Simulation summary

Task: estimate the DFT (r2SCAN) result for AlCa3O (No. 221) (uniaxial strain ∥ [110]: +0.5%) (remark: doubtful: the k-mesh, or the interpolation on it, may be too coarse).
Answer: energy relative to the unstrained cell 0.157 meV/atom and uniaxial stress, positive in tension 0.461 GPa

Q: What does rev-vdW-DF2 give for V2InN (P63/mmc) (on the lattice of Ti2InN)?
A: The density of states within about 0.2 eV of the Fermi level is 0.968 states/eV per atom.